First-principles data

r2SCAN and HSE06 predicts that LiGdP4O12 in C2/c has a static dielectric constant of 6.2.
r²SCAN gives the O 1s core level of hexagonal Ca5Ir3O12 in P-62m (reference: IrO2, in space group 136) a binding energy from the Fermi level of 528.79 eV, a binding energy shift of -1.21 eV, an initial state part of the shift of -1.47 eV and a screening part of the shift of 0.26 eV.
HSE06 + SOC predicts that electron carriers in orthorhombic Ta2O5 in Pbam has a highest power factor over relaxation time (with a coefficient of at least 100 microvolt per K, 300 K) of 6.8 ×10¹⁰ W/(m K² s).
PBEsol+U gives monoclinic Ca2CuRh3O8 in Cm (remark: without LO-TO splitting) a highest zone-center phonon of 624 cm-1.
r2SCAN + SOC predicts that holes in the valence band of monoclinic In3AsP2 in Cc (remark: The undoped crystal's own electrons and holes change the coefficient by 10 μV/K or more up to 10¹⁸ per cm³ at 900 K, and the second set's often at heavier doping and lower temperature too. Those values hang on the gap, and on giving electrons and holes the same relaxation time. r2SCAN usually makes a gap too narrow. HSE06 gives these bands a gap of 1.02 eV) has a highest power factor over relaxation time (with a coefficient of at least 100 microvolt per K, 300 K) of 9.4 ×10¹⁰ W/(m K² s).
r²SCAN predicts that Na3GaS3 in P21/c has a highest phonon frequency of 410 cm-1, a highest longitudinal phonon frequency at gamma of 410 cm-1, a mean phonon frequency of 178 cm-1, a Debye temperature of the mean phonon frequency of 341 K, a widest phonon gap of 25 cm-1 and a zero point energy of 33.1 meV/atom.
HSE06 + SOC predicts that electrons in Ba(AsF6)2 in P1 has a Seebeck coefficient at 600 K (doping 1e+18 per cm³) of -568 μV/K, a Seebeck coefficient at 600 K (doping 1e+19 per cm³) of -370 μV/K, a Seebeck coefficient at 600 K (doping 1e+20 per cm³) of -183 μV/K and a Seebeck coefficient at 600 K (doping 1e+21 per cm³) of -46 μV/K.
r2SCAN+rVV10 and r2SCAN predicts that tetragonal Cs2AgAuCl6 in I4/mmm has a strongest infrared line of 110 cm-1, a strongest infrared line's intensity of 218 km/mol, a total infrared intensity of 713 km/mol and a highest polar longitudinal frequency of 328 cm-1.
r2SCAN + SOC gives electrons in MgHg2Te3 in Cc (remark: The undoped crystal's own electrons and holes change the coefficient by 10 μV/K or more up to 10¹⁸ per cm³ at 900 K, and the second set's often at heavier doping and lower temperature too. Those values hang on the gap, and on giving electrons and holes the same relaxation time. r2SCAN usually makes a gap too narrow. HSE06 gives these bands a gap of 0.77 eV) a highest power factor over relaxation time (with a coefficient of at least 100 microvolt per K, 900 K) of 4.8 ×10¹⁰ W/(m K² s).
r²SCAN gives monoclinic SrGa2O4 in P21 a largest longitudinal e of 1.05 C/m², a largest longitudinal d of 12.3 pC/N, a largest shear d of 15.2 pC/N, a size of hydrostatic d of 7.2 pC/N, a largest longitudinal g of 125 mV m/N and a largest thickness coupling k2 of 9.8 %.
r²SCAN predicts that K2Ge(IO3)6 in R-3 has an electronic permittivity of 3.93, an ionic permittivity of 8.57, a refractive index of 1.98, a birefringence of 0.006, a reflectance below the gap of 0.108 and an electronic polarisability of 48.4 Å³ per formula unit.
r²SCAN gives T-phase Mg3Mn2Al18 a rms displacement along one axis at 0 K (Mg) of 0.064 Å, a rms displacement along one axis at 0 K (Mn) of 0.041 Å and a rms displacement along one axis at 0 K (Al) of 0.054 Å.
r2SCAN+rVV10 predicts that rhombohedral BaSrTeSe in R3m (600 K) has a lattice thermal conductivity (a) of 2.3 W/(m K), a lattice thermal conductivity (b) of 2.3 W/(m K) and a lattice thermal conductivity (c) of 2.6 W/(m K).
r2SCAN + SOC predicts that electron carriers in orthorhombic NaHgCl3 in Pnma has a Seebeck coefficient at 600 K (doping 1e+18 per cm³) of -517 μV/K, a Seebeck coefficient at 600 K (doping 1e+19 per cm³) of -321 μV/K, a Seebeck coefficient at 600 K (doping 1e+20 per cm³) of -140 μV/K and a Seebeck coefficient at 600 K (doping 1e+21 per cm³) of -34 μV/K.
r²SCAN gives rhombohedral LiNbO2 in R3m a Frohlich binding (hole) of 50 meV and a Frohlich binding (electron) of 115 meV.
r2SCAN + SOC gives electron carriers in chalcopyrite ZnGeAs2 in I-42d (remark: The undoped crystal's own electrons and holes change the coefficient by 10 μV/K or more up to 10¹⁸ per cm³ at 900 K, and the second set's often at heavier doping and lower temperature too. Those values hang on the gap, and on giving electrons and holes the same relaxation time. r2SCAN usually makes a gap too narrow. HSE06 gives these bands a gap of 0.96 eV) a Seebeck coefficient at 600 K (doping 1e+18 per cm³) of -257 μV/K, a Seebeck coefficient at 600 K (doping 1e+19 per cm³) of -178 μV/K and a Seebeck coefficient at 600 K (doping 1e+20 per cm³) of -147 μV/K.